crystal	case	functional	remark	shortest bond length Ru-Al [Å]	longest bond length Ru-Al [Å]	shortest bond length Ru-Ru [Å]	longest bond length Ru-Ru [Å]	bond length Ru-Cl (to the adsorbate) [Å]
pristine RuAl(110)	surface Ru atom (bonded to 6 Al and 4 Ru, and to Cl of the adsorbate; 0.1 Å above the adsorbate-free surface's top heavy atom; one of 2 alike) beside reacted AlCl3 (split into AlCl2 (on Ru) and Cl (on Al and Ru)), adsorbate coverage of 1.00 per nm²	r2SCAN+rVV10	other products may be lower	2.52	2.68	2.91	3.04	2.49